Simulation summary

Task: estimate the r²SCAN+rVV10 result for Ca4Bi3 (I-43d, no. 220).
Answer: mean atomic volume 31.5 Å³ per atom